Task: estimate the r²SCAN+rVV10 result for trigonal CsK3Na2Bi2 in P3m1, trigonal.
Answer: m*_DOS (electrons) 0.11 m_e, effective DOS N_c (T = 300 K) 9.6e+17 cm^-3, energy difference between the first and second conduction bands 1.72 eV, m_h* 2.2 m_e, m_dh* 3.4 m_e and effective DOS N_v (T = 300 K) 1.6e+20 cm^-3

Task: estimate the r2SCAN meta-GGA result for tetragonal CsRb2GeF7 in P4/mbm, tetragonal.
Answer: m*_DOS (electrons) 0.59 m_e, effective DOS N_c (T = 300 K) 1.2e+19 cm^-3, energy difference between the first and second conduction bands 1.10 eV, m_h* 2.3 m_e, m_dh* 11 m_e and effective DOS N_v (T = 300 K) 9.1e+20 cm^-3

Q: What does r²SCAN+rVV10 give for rhombohedral Fr4HgBi2 in R-3m, rhombohedral?
A: The m*_DOS (electrons) is 0.21 m_e, the effective DOS N_c (T = 300 K) is 2.3e+18 cm^-3, the energy difference between the first and second conduction bands is 1.30 eV, the m_h* is 1.0 m_e, the m_dh* is 2.2 m_e and the effective DOS N_v (T = 300 K) is 8.2e+19 cm^-3.

Task: estimate the r²SCAN+U+rVV10 result for monoclinic In2TiF8 in C2/m, monoclinic.
Answer: m*_DOS (electrons) 0.88 m_e, effective DOS N_c (T = 300 K) 2.1e+19 cm^-3, energy difference between the first and second conduction bands 0.59 eV, m_h* 1.6 m_e, m_dh* 4.5 m_e and effective DOS N_v (T = 300 K) 2.4e+20 cm^-3